Calculated properties

* zirconium cobalt phosphide (ZrCo4P2) (P4_2/mnm): DFT-LDA D(E) averaged from about 0.4 eV below to about 0.4 eV above EF 1.089 states/eV per atom, largest atomic spin magnetic moment 0.001 μ_B
* intermetallic LaNi4Cu (P-6m2): r²SCAN D(E) averaged from about 0.4 eV below to about 0.4 eV above EF 0.767 states/eV per atom, electron spin polarization in an energy window around EF -43.02 %, largest atomic spin magnetic moment 0.335 μ_B
* PtHf2Se4Te2 (Cm), nanosheet, 2-layer slab: HSE06+D3 (remark: doubtful) IP 5.17 eV
* AlGeTe3 (P-31m), nanosheet, 2-layer slab: rVV10 (remark: doubtful) average electron effective mass 0.08 m0